Simulation summary

r2SCAN gives the (0 0 1) surface of Se4SnZr (P2/m) a WF of 6.17 eV.
r2SCAN gives the (110) surface of Pt3Si4 (C2/m) a WF of 4.90 eV.
r2SCAN predicts that the (11-20) surface of TaGeSi (P3212) has a WF of 4.29 eV.
r2SCAN predicts that the (2 0 1) surface of CuFe2Ge2 (Pnma) has a WF of 4.73 eV.
PBEsol predicts that the (11-22) surface of hexagonal Laves phase Ir2Mg has a WF of 4.65 eV.
r2SCAN predicts that the (11-24) surface of AgZnZr (P63/mmc) has a WF of 3.97 eV.
r2SCAN gives the (2 2 1) surface of Cr3Mo (Cmcm) a WF of 4.57 eV.
r²SCAN+rVV10 gives the (1 1 0) surface of Au8Mn (I4/mmm) a WF of 4.96 eV.
r2SCAN predicts that the (11-20) surface of Al2Ir3Ti (P-3m1) has a WF of 4.92 eV.
r2SCAN predicts that the (1 1 2) surface of AuCaIn2 (Cmcm) has a WF of 3.84 eV.
r2SCAN gives the (01-18) surface of Mo4Ru (R-3m) a WF of 4.44 eV.
r²SCAN+rVV10 gives the (2 1 3) surface of CoLa4 (I41/amd) (NM calculation) a WF of 2.73 eV.
r2SCAN predicts that the (0 1 0) surface of Te8V5 (C2/m) has a WF of 5.01 eV.
r²SCAN+rVV10 gives the (0 0 1) surface of Sc2Te4Zr (C2/m) a WF of 4.02 eV.
r2SCAN predicts that the (10-12) surface of ordered Sc1.5In0.5N (P63/mmc) has a WF of 3.16 eV.
r2SCAN gives the (02-21) surface of CuMnSb2 (P-3m1) a WF of 4.42 eV.